Crystal	Symmetry	Method	G-modulus [GPa]	Young's modulus E [GPa]	experimental value
CdSe	No. 223	DFT-r2SCAN	9	24	CdSe (P63mc): shear modulus = 15.3 GPa, Young's modulus = 42 GPa
HBO2	P21/c	DFT-r2SCAN	23	54	-
CsBa₂I₅	No. 14	r2SCAN+rVV10	9	22	-
Li3In2AlTe6	I-42d	DFT-r2SCAN	13	33	-
Zr₅Al₃	No. 164	DFT-r2SCAN	57	146	-
W₃SbO₁₂(NO₂)	No. 166	r2SCAN+U	99	239	-
PtSnSe	No. 29	r2SCAN+rVV10	64	163	-
ZnBe₇O₈	No. 111	DFT-r2SCAN	133	330	-
B₂S₃	No. 44	DFT-r2SCAN	69	163	-
SnGe₄Te₅	No. 8	r2SCAN+rVV10	26	62	-
AsP	No. 186	r2SCAN+D4	20	49	-
Co2Ni13	P-1	DFT-r2SCAN	107	276	-
Ti₂Al₂C	No. 164	r2SCAN+D4	101	242	-
CuCdSnGeSiAs₅	No. 1	r2SCAN+rVV10	36	91	-
AlIrO₄	No. 109	DFT-r2SCAN	129	331	-
SrZn3Al2	P6/mmm	DFT-r2SCAN	38	96	-
AgMnF₆	No. 2	r2SCAN+U	18	45	-
Sr₂NbVO₆	No. 87	r2SCAN+U	94	238	-
Ag₂Sc₃AsTe₄	No. 166	r2SCAN+rVV10	28	72	-
Sr₂CdP₂	No. 36	DFT-r2SCAN	30	75	-
Ba₄NiFeRe₂O₁₂	No. 166	DFT-r2SCAN	69	179	-
Na3CaFe2(PO4)3	C2/c	r2SCAN+U	35	93	-
CaZr₃S₆	No. 12	r2SCAN+rVV10	37	91	-
RhIrSe₃	No. 155	r2SCAN+rVV10	70	181	-